DFT results

## CrPd2Ru6 (space group Immm)
r²SCAN results
remark: doubtful: it includes the strain energy of another functional's geometry
excess enthalpy over a mechanical mixture of I4/mmm CrRu8 and I4/mmm CrPd8: 58.00 meV/atom